formula; space group; case; theory; ρph(77 K) from Ziman's formula (r2SCAN, with any SOC correction) [micro-ohm cm]
HfNbInC (hafnium niobium indium carbide); P-3m1; -; the Boltzmann equation for a metal (r²SCAN, scaled by Ziman's formula, with PBEsol's spin-orbit correction); 5.11
WAlSi (tungsten aluminum silicide); Fdd2; spin-orbit: if heavy; the Boltzmann equation for a metal (r²SCAN, scaled by Ziman's formula, with PBEsol's spin-orbit correction); 4.43
NaTaB4 (sodium tantalum boride); P6/mmm; -; the Boltzmann equation for a metal (r²SCAN, scaled by Ziman's formula, with PBEsol's spin-orbit correction); 0.52
ZrTa2N (zirconium tantalum nitride); I4/mmm; spin-orbit: if heavy; the Boltzmann equation for a metal (r²SCAN, scaled by Ziman's formula, with PBEsol's spin-orbit correction); 3.97
ordered ZrSn0.5Ge1.5; Pmma; -; the Boltzmann equation for a metal (r²SCAN, scaled by Ziman's formula, with PBEsol's spin-orbit correction); 6.35
TaV2C (tantalum vanadium carbide); C2/m; spin-orbit: if heavy; the Boltzmann equation for a metal (r²SCAN, scaled by Ziman's formula, with PBEsol's spin-orbit correction); 1.77
In3Te2 (indium telluride); R-3m; -; the Boltzmann equation for a metal (r²SCAN, scaled by Ziman's formula, with PBEsol's spin-orbit correction); 7.39
Ta3Se2 (tantalum selenide); I4/mmm; -; the Boltzmann equation for a metal (r²SCAN, scaled by Ziman's formula, with PBEsol's spin-orbit correction); 6.76
TiTa6Nb2; P-3m1; -; the Boltzmann equation for a metal (r²SCAN, scaled by Ziman's formula, with PBEsol's spin-orbit correction); 11.44
ScHf2N3; P-3m1; -; the Boltzmann equation for a metal (r²SCAN, scaled by Ziman's formula, with PBEsol's spin-orbit correction); 1.57
Ta4C3 (tantalum carbide); R3m; -; the Boltzmann equation for a metal (r²SCAN, scaled by Ziman's formula, with PBEsol's spin-orbit correction); 8.77
BiSc3Te2 (bismuth scandium telluride); R-3m; spin-orbit: if heavy; the Boltzmann equation for a metal (r²SCAN, scaled by Ziman's formula, with PBEsol's spin-orbit correction); 5.50
YHfN2 (yttrium hafnium nitride); R-3m; -; the Boltzmann equation for a metal (r²SCAN, scaled by Ziman's formula, with PBEsol's spin-orbit correction); 0.95
Zr-Ir compound Zr4Ir; I4/m; -; the Boltzmann equation for a metal (r²SCAN, scaled by Ziman's formula, with PBEsol's spin-orbit correction); 12.49
Y3Zr2Sb3 (yttrium zirconium antimonide); P63/mcm; -; the Boltzmann equation for a metal (r²SCAN, scaled by Ziman's formula, with PBEsol's spin-orbit correction); 4.91
Sc4Bi3Se (scandium bismuth selenide); Cmmm; -; the Boltzmann equation for a metal (r²SCAN, scaled by Ziman's formula, with PBEsol's spin-orbit correction); 5.70
Sc3Te4 (scandium telluride); R3m; -; the Boltzmann equation for a metal (r²SCAN, scaled by Ziman's formula, with PBEsol's spin-orbit correction); 20.96
D03 Ta3W; -; -; the Boltzmann equation for a metal (r²SCAN, scaled by Ziman's formula, with PBEsol's spin-orbit correction); 1.86
platinum digermanide; Fm-3m; spin-orbit: if heavy; the Boltzmann equation for a metal (r²SCAN, scaled by Ziman's formula, with PBEsol's spin-orbit correction); 4.59
K-Au compound K3Au7; Cmmm; -; the Boltzmann equation for a metal (r²SCAN, scaled by Ziman's formula, with PBEsol's spin-orbit correction); 7.93
Sn4SbSe7; P-3m1; spin-orbit: if heavy; the Boltzmann equation for a metal (r²SCAN, scaled by Ziman's formula, with PBEsol's spin-orbit correction); 82.76
Sc-Ti-Ni-Sn compound ScTiNi2Sn2; P-4m2; spin-orbit: if heavy; the Boltzmann equation for a metal (r²SCAN, scaled by Ziman's formula, with PBEsol's spin-orbit correction); 9.96
W-Al compound WAl; P4/nmm; -; the Boltzmann equation for a metal (r²SCAN, scaled by Ziman's formula, with PBEsol's spin-orbit correction); 2.21
Ba2Au3Zn; Imm2; spin-orbit: if heavy; the Boltzmann equation for a metal (r²SCAN, scaled by Ziman's formula, with PBEsol's spin-orbit correction); 8.12